Computed values

Ba5PbP2 (I4/mcm) by r²SCAN+rVV10 → mean Ba Bader volume 32.5 Å³, mean Pb Bader volume 67.7 Å³, mean P Bader volume 37.9 Å³
Nd2Bi (I4/mmm, no. 139) by r²SCAN+rVV10 → ε′(633 nm) 7.2, imaginary permittivity ε″ at 633 nm 12
C7H7N2O8Pr (P-1, no. 2) by r²SCAN+rVV10 shifted to the HSE06 gap → refractive index n (λ → ∞) 1.71, high-frequency dielectric constant 2.91, refractive index at a wavelength of 589 nm 1.74, long-wavelength refractive-index anisotropy 0.272, Δn at 589 nm 0.297, Abbe number 33
ordered FeGa0.5Al0.5 (Pmmm, no. 47) by DFT-r2SCAN → smallest iron–iron separation d_min 2.60 Å, nearest-neighbour Fe–Ga distance 2.60 Å, smallest aluminum–aluminum separation d_min 2.61 Å, nearest-neighbour Fe–Al distance 2.61 Å, nearest-neighbour Ga–Al distance 2.61 Å, smallest gallium–gallium separation d_min 2.61 Å
RbCaCeCl6 (P-31c, no. 163) by r²SCAN+U shifted to the HSE06 gap → refractive index n (λ → ∞) 1.53, high-frequency dielectric constant 2.36, refractive index at a wavelength of 589 nm 1.55, long-wavelength refractive-index anisotropy 0.017, Δn at 589 nm 0.018, Abbe number 61
VTe3 (P21/c) by r²SCAN+rVV10 → single-crystal elastic constant C46 -13.3 GPa
PdPtZn (Cmmm) by DFT-r2SCAN → nearest-neighbour Pd–Zn distance 2.61 Å, nearest-neighbour Pt–Zn distance 2.61 Å
Fr2AgAsBr6 (Fm-3m) by r²SCAN + spin-orbit coupling → valence-band spin-splitting energy 0.00 meV, linear-in-k valence-band spin-splitting parameter 0.00 eV Å, CB spin splitting 0.00 meV, coefficient α of the linear-in-k spin splitting in the conduction band 0.00 eV Å
ScMgGaAl (Pmmm, no. 47) by DFT-r2SCAN → shear modulus 64.6 GPa, Young's modulus 150 GPa, Poisson ratio (ν) 0.17, D_calc 3.79 g/cc, bulk modulus of elasticity 74.7 GPa, universal anisotropy 0.11
Al2Si2O5(OH)4 (Cc, no. 9) by DFT-HSE06 → calculated band gap E_g 7.14 eV
Tl2BaThS4 (P2/m, no. 10) by r²SCAN+rVV10 shifted to the HSE06 gap → refractive index n (λ → ∞) 2.52, high-frequency dielectric constant 6.33, refractive index at a wavelength of 589 nm 2.72, long-wavelength refractive-index anisotropy 0.089, Δn at 589 nm 0.136, absorption threshold for vertical transitions at α = 1 μm⁻¹ 2.65 eV
Hf4GaSnN2 (P-6m2, no. 187) by DFT-r2SCAN → mean Hf Bader volume 14.0 Å³, mean Ga Bader volume 22.2 Å³, mean Sn Bader volume 25.6 Å³, mean N Bader volume 12.0 Å³
K2SnI4 (Cmmm, no. 65) by r²SCAN+rVV10 → E_f -1.17 eV atom⁻¹
BaWS4 (I41/a) by r²SCAN+rVV10 → effective mass of holes in the a–b plane 1.5 m₀, hole effective mass along c 2.1 m₀
elpasolite Na2LiAlH6 by DFT-HSE06 → calculated direct band gap 3.91 eV, bandgap calculated with spin–orbit coupling (SOC) 3.79 eV
Sr2Pd2Pt2P3 (I-4m2) by DFT-r2SCAN → CIELAB lightness L* 72, a* 3, yellowness (b*) 3, CIELAB chroma 4